Simulation summary

the aqueous cleavage of the Si-O bond of Si(OSiH3)2(OH)-OSiH3 (a cluster model of SiO2) by HCl, 3 further explicit waters, etchant at 1 mol/L, its parts already together, an alternative to the lowest path found, associative path
functional: LC-ωPBE-D3(BJ)/SMD//B3LYP-D4
remark: this method missed its lab check
maximum Gibbs energy rise from the reactants or any minimum to a later transition state at 25 °C: 90.8 kJ/mol

aqueous cleavage of the Si-O bond of SiF2-O in the ring SiF2O(SiH2O) (a cluster model of strained SiO2) by water, microsolvated by 3 additional waters, in pure water, associative channel
functional: r²SCAN-D4/SMD//B3LYP-D4
remark: this method missed its lab check; rough, as its top isn't a saddle
maximum Gibbs energy rise from the reactants or any minimum to a later transition state at 25 °C: 23.0 kJ/mol
lg(k/s⁻¹) per bond from Eyring theory in pure H2O at 25 °C: 8.8

the aqueous cleavage of the Si-H bond of SiH3-H by HF2⁻, 3 further explicit waters, etchant at 1 mol/L, associative path
functional: ωB97M-V/C-PCM//B3LYP-D4
remark: this method missed its lab check
maximum Gibbs energy rise from the reactants or any minimum to a later transition state at 25 °C: 71.1 kJ/mol
log₁₀(k_TST/s⁻¹) per bond (25 °C, [etchant] = 1 M): 0.3

HCl attack on an YCl₂(H₂O)-OY(OH)₂(H₂O) cluster representing Y₂O₃ with Y–O bond rupture in aqueous medium, 3 additional explicit water molecules, 1 M preassociated etchant, incoming ligand binds to the metal first
functional: PBE0-D3(BJ)/SMD//B3LYP-D4
remark: this method missed its lab check; the metal has fewer neighbors than in many solids, so may react far more easily than its film; the metal may hold too few waters; ωB97M-V's barriers on metals are below measured ones; forms with a further bridge, which can be much lower, were left out
maximum Gibbs energy rise from the reactants or any minimum to a later transition state at 25 °C: 54.3 kJ/mol
base-10 logarithm of the per-bond Eyring rate in s⁻¹ at 25 °C and a pre-associated etchant concentration of 1 mol L⁻¹: 3.3

Si-Ge bond breaking by H2O in the water-solvated Si(GeH₃)₂(OH)-GeH₃ cluster model of SiGe, alternative direct route with no adduct rather than the lowest route found, in neat water with 3 additional explicit waters
functional: ωB97M-V/C-PCM//B3LYP-D4
remark: this method missed its lab check; ωB97M-V's barriers for Ge and SiGe are far above those from measured etch rates
maximum Gibbs energy rise from the reactants or any minimum to a later transition state at 25 °C: 99.5 kJ/mol

Si-H bond cleavage in Si(GeH₃)(OH)₂-H (SiGe cluster model) by aqueous OH⁻, plus 3 explicit H2O, etchant conc. 1 M, proceeding associatively on a path other than the lowest found
functional: ωB97M-V/SMD//B3LYP-D4
remark: this method missed its lab check
maximum Gibbs energy rise from the reactants or any minimum to a later transition state at 25 °C: 48.3 kJ/mol

the aqueous cleavage of the Si-C bond of Si(OH)3-CH2Cl (a cluster model of a low-k film, as made or after a plasma) by OH⁻, 3 further explicit waters, etchant at 1 mol/L, associative path
functional: PBE0-D3(BJ)/SMD//B3LYP-D4
remark: this method missed its lab check
maximum Gibbs energy rise from the reactants or any minimum to a later transition state at 25 °C: 100.4 kJ/mol
log₁₀(k_TST/s⁻¹) per bond (25 °C, [etchant] = 1 M): -4.8

the aqueous cleavage of the Ge-O bond of GeCl3-OGeH3 (a cluster model of GeO2) by H3PO4, 3 further explicit waters, etchant at 1 mol/L, associative path
functional: ωB97M-V/SMD//B3LYP-D4
remark: this method missed its lab check
maximum Gibbs energy rise from the reactants or any minimum to a later transition state at 25 °C: 57.8 kJ/mol
log₁₀(k_TST/s⁻¹) per bond (25 °C, [etchant] = 1 M): 2.7
base-10 logarithm of the second-order rate constant per bond in L/(mol·s) from the Eyring equation at 25 °C and infinite dilution: 2.7